compound	symmetry	theory	volume per atom [Å^3/atom]
LaCrF6	Fm-3m	r2SCAN	19
MnFeCoNi	I-4m2	PBEsol	10
BaSrZrTiO6	F-43m	AM05	13
VRuTe3	R-3	r2SCAN	24
FeN4	P-1	r2SCAN	7
BaSnCuSe3	P21/m	PBEsol	26
Sr3HfFe2O9	P-3m1	PBEsol	12
In2Ga4TeS3Se2	Cm	r2SCAN+D3(BJ)	26
orthorhombic MgGeN2	Pna21	HSE06	12
Ga2TeSe	P2/m	HSE06+D3	28
Ba2PbF6	Immm	r2SCAN+rVV10	19
NiCuAl2	Fm-3m	PET-OMat-S (machine-learned potential)	13